Computed values

When a titanium dopant on a magnesium site neighboring a scandium dopant on a magnesium site (Ti_Mg–Sc_Mg) in B1 magnesium oxide (charge 0, spin 3/2, about C2v symmetry, nucleus: Sc with 6 O at 2.12 to 2.22 Å, part of the defect, 2.71 Å from the atom with the most spin) is calculated with DD-PBE0 on HSE06 geometries (remark: transition-metal guests' couplings missed their lab check; the orbital term is left out, and may be large), the a_iso(⁴⁵Sc) is -4.37 MHz and the axial anisotropic part b of the scandium-45 hyperfine tensor (A∥ = a + 2b) is 6.22 MHz.
We ran DFT-HSE06 on a scandium dopant on a zirconium site neighboring a carbon dopant on an oxygen site (Sc_Zr–C_O) in m-zirconia (charge +1, spin 1, on the O site with 3 Zr at a mean 2.09 Å, about C1 symmetry, nucleus: Sc with 6 O at 2.03 to 2.22 Å and 1 C at 2.37 Å, part of the defect, 2.37 Å from the atom with the most spin) (remark: transition-metal guests' couplings missed their lab check) and found that its a_iso(⁴⁵Sc) is -7.52 MHz and its axial anisotropic part b of the scandium-45 hyperfine tensor (A∥ = a + 2b) is 5.71 MHz.
When a scandium dopant on a hafnium site neighboring a carbon dopant on an oxygen site (Sc_Hf–C_O) in monoclinic hafnium oxide (space group P21/c, monoclinic) (charge +1, spin 1, on the O site with 3 Hf at a mean 2.08 Å, about C1 symmetry, nucleus: Sc with 6 O at 2.06 to 2.19 Å and 1 C at 2.31 Å, part of the defect, 2.31 Å from the atom with the most spin) is calculated with DFT-HSE06 (remark: transition-metal guests' couplings missed their lab check; the ground state is unsure), the a_iso(⁴⁵Sc) is 6.03 MHz and the axial anisotropic part b of the scandium-45 hyperfine tensor (A∥ = a + 2b) is 7.43 MHz.